First-principles data

Calculations on the reaction Ni(CH3)Cl* + H* → NiCl* + CH4* on Al-terminated Ni2Al3(10-11) with optB88-vdW//rev-vdW-DF2 (remark: this method puts whole depositions too far uphill) yield a ΔE_rxn (species adsorbed separately) of 0.14 eV.

With RPBE//rev-vdW-DF2, we obtain for the decomposition of the NH adsorbate to H and N adatoms on aluminum-terminated NiAl(100) (remark: not checked against measurements) a ΔE_rxn (species adsorbed separately) of -0.13 eV.

Calculations on the etch step *Al + *OH + HI(g) → *Al-I + H2O(g) (HI turning OH into H2O) on hydroxylated α-Al2O3(1-102), with 4.1 terminal OH and 4.1 bridging OH per nm² (1.22 nm² cell) with r²SCAN+rVV10 (remark: not checked against measurements) yield a reaction energy from separated reactants to separated products of 0.04 eV, a ΔE_r for the most favorable site identified (isolated reactants → isolated products) of -0.26 eV and an energy of the adsorbed products relative to the separated reactants of -1.49 eV.

Calculations on the reaction Pt(CH3)2(cod)* → Pt(CH3)(cod)* + CH3* on Pt(111) (cod: 1,5-cyclooctadiene) with r²SCAN+rVV10//rev-vdW-DF2 (remark: this method puts whole depositions too far uphill) yield a ΔE_rxn (species adsorbed separately) of -0.64 eV.